We ran LDA on Ge2BiSbTe5 (Cm) (remark: doubtful: it includes the strain energy of another functional's geometry) and found that its mixing energy relative to Ge₂Sb₂Te₅ and Ge₂Bi₂Te₅ in the Cm structure is 1.380 meV per atom.